First-principles data

Q: What does HSE06 give for Bi_Si in CaSiN2 (I-42d, no. 122) (1 out of 16)?
A: The ΔE_sub is 7.6 eV.

Q: What does HSE06+D3(BJ) give for a two-dimensional crystal of TaWS3Se (Cm, no. 8) (3-layer)?
A: The calculated VBM–CBM gap is 0.0 eV.

Task: estimate the r2SCAN result for La2Cu5PdAl intermetallic (Cm, no. 8).
Answer: mean nearest-neighbor distance dNN(Pd) 2.638 Å and mean nearest-neighbor distance dNN(Cu) 2.492 Å

Task: estimate the PBEsol result for ordered In0.5Ga0.5AlBP3 (P1, no. 1).
Answer: hole effective mass mh* harmonically averaged over directions 0.284 m₀, shear modulus (VRH average) 59.38 GPa, E_VRH 148.3 GPa, ω_max(Γ) of the simulation cell 703.5 cm⁻¹, formation energy referenced to the Cm phases of InAlBP3 and GaAlBP3 7.147 meV atom⁻¹ and Poisson's ratio νH in the Hill approximation 0.248

Task: estimate the HSE06 result for ordered In0.5Ga0.5S (I4/mcm, no. 140).
Answer: electronic density of states near the Fermi level (within about 0.4 eV) 0.069 states/eV per atom

Task: estimate the HSE06 result for Ga2Al3As3Sb2 (Imm2).
Answer: calculated VBM–CBM gap 1.4 eV

Q: What does r2SCAN give for a neutral Ag vacancy in TiCoAgAl (P4mm) (32-atom cell)?
A: The electronic density of states near the Fermi level (within about 0.4 eV) is 0.624 states/eV per atom, the spin polarisation near the Fermi level is 38.66 %, the total magnetic moment per cell is 8.187 Bohr magnetons and the highest spin magnetic moment among all atomic sites is 1.046 Bohr magnetons.

Q: What does r2SCAN-L give for a (0001)-oriented surface of indium selenide In2Se (P63/mmc, no. 194) (5.6-Å-thick slab)?
A: The CBM depth below vacuum is 3.4 eV.

Q: What does HSE06 give for Li substituting for Ag in MgTiAuAg (F-43m) (1 in 8)?
A: The electronic density of states near the Fermi level (within about 0.4 eV) is 0.451 states/eV per atom.

Q: What does LDA give for the (100) surface of Pb3O4 (Pbam) (10.2 Å film) (remark: doubtful: it includes the strain energy of another functional's geometry)?
A: The surface formation energy is 0.4 J/m².

Task: estimate the HSE06 result for a (0 0 1)-oriented surface of Ca2LaSbO6 (P21/c, no. 14) (8.2-Å-thick slab) (remark: doubtful: the cells may differ in a second way, such as a distortion that only some of them made, so their differences needn't come from the stated change).
Answer: CBM depth below vacuum 1.1 eV

Q: What does PBEsol give for a (11-20)-oriented surface of Ti4SnC2P (P-6m2, no. 187) (4.7-Å-thick slab)?
A: The work function φ is 3.9 eV.

Q: What does r2SCAN give for neutral Vac_O (next to 4 La) in lanthanum zirconium oxide La6ZrO12 (R-3, no. 148) (38-atom host supercell, chemical potentials taken from the elemental phases)?
A: The defect formation enthalpy ΔHf is -0.7 eV.

Q: What does vdW-DF-cx give for Hf substituting for Zr (next to 6 Cu and 6 P) in Zr3Fe2Cu2P4 (P-3m1) (1 in 9) (remark: doubtful: it includes the strain energy of another functional's geometry)?
A: The ΔE_sub is 0.4 eV.

Task: estimate the PBEsol result for Na substituting for In in CdIn2O4 (I41/amd) (1 in 8).
Answer: total magnetic moment per cell 2 Bohr magnetons and highest spin magnetic moment among all atomic sites 0.239 Bohr magnetons

Task: estimate the PBEsol result for the zirconium titanium tin oxide Zr2TiSnO8 (C222, no. 21).
Answer: average volume per atom 13 Å³ per atom

Q: What does HSE06 give for the (100) surface of Au3Sn2Bi (P21/m) (14.4 Å film)?
A: The calculated VBM–CBM gap is 0.0 eV.

Task: estimate the PBEsol result for Si_Ga (site 2 of 3) in MgAg2Ga5 intermetallic (Pbam, no. 55) (1 out of 20).
Answer: electronic density of states near the Fermi level (within about 0.4 eV) 0.326 states/eV per atom

Task: estimate the r2SCAN result for Te_As (site 5 of 7) in indium gallium arsenide InGa6As7 (Cm, no. 8) (1 out of 21).
Answer: length of lattice vector a 7.090 Å, b-axis lattice constant 4.101 Å, c 23.30 Å, average nearest-neighbor distance at the 4-coordinate dopant site 2.713 Å and relative change in volume per atom 2.345 %

Task: estimate the LDA result for a (1 0 0)-oriented surface of titanium tungsten oxide TiWO3 (C2/m, no. 12) (10.4-Å-thick slab).
Answer: work function φ 4.3 eV

Task: estimate the rev-vdW-DF2 result for neutral Vac_Ta (site 2 of 3) in ZrTa3Nb4 intermetallic (P4/mmm, no. 123) (32-atom supercell).
Answer: electronic density of states near the Fermi level (within about 0.4 eV) 1.282 states/eV per atom

Task: estimate the vdW-DF3-opt2 result for the (100) surface of TlHF2 (I4/mcm) (14.6 Å film) (remark: doubtful: it includes the strain energy of another functional's geometry).
Answer: surface formation energy 0.2 J/m²

Task: estimate the HISS+SOC result for a neutral O interstitial in KMgAuSe2 (P2/c) (30-atom cell).
Answer: calculated largest energy gap near the Fermi level 3.179 eV and calculated electronic gap between occupied and empty levels 3.179 eV

Q: What does r2SCAN give for Co2PdNi2 intermetallic (R-3m, no. 166)?
A: The average volume per atom is 12 Å³ per atom.

Task: estimate the HISS result for a (1 0 0)-oriented surface of titanium ruthenium silicide TiRuSi (Pnma, no. 62) (9.0-Å-thick slab).
Answer: electronic density of states near the Fermi level (within about 0.2 eV) 0.363 states/eV per atom

Task: estimate the r2SCAN+rVV10 result for a (1 1 0)-oriented surface of tantalum cobalt aluminum antimonide Ta2Co2AlSb (I-42d, no. 122) (10.2-Å-thick slab) (remark: doubtful: it includes the strain energy of another functional's geometry).
Answer: surface formation energy 2.8 J/m²

Task: estimate the AM05 result for a neutral Au vacancy (site 2 of 3) in Au6Si (P4/mmm) (28-atom cell).
Answer: electronic density of states near the Fermi level (within about 0.4 eV) 0.320 states/eV per atom

Q: What does r2SCAN give for neutral Li_i in lanthanum yttrium lutetium oxide La2Y3LuO9 (P3m1, no. 156) (45-atom host supercell, chemical potentials taken from the elemental phases)?
A: The defect formation enthalpy ΔHf is 1.8 eV.

Task: estimate the r2SCAN result for Hf_Ta in yttrium tantalum oxide Y3TaO7 (Cmcm, no. 63) (1 out of 4) (remark: doubtful).
Answer: total magnetic moment per cell 0.366 Bohr magnetons and highest spin magnetic moment among all atomic sites 0.152 Bohr magnetons

Task: estimate the MACE-MPA-0 (machine-learned potential) result for MoNiB2 (P21/m).
Answer: average volume per atom 9 Å³ per atom

Q: What does vdW-DF3-opt1 give for I_Te (site 1 of 3) in Y3GeTe2 (C2/m, no. 12) (1 out of 12)?
A: The electronic density of states near the Fermi level (within about 0.4 eV) is 0.364 states/eV per atom.

Task: estimate the r2SCAN result for neutral Vac_Mg in magnesium selenide MgSe2 (Pnnm, no. 58) (24-atom supercell) (remark: doubtful: the moment doesn't fit the electron count, so bands are partly filled on this k-mesh).
Answer: total magnetic moment per cell 0.690 Bohr magnetons and highest spin magnetic moment among all atomic sites 0.071 Bohr magnetons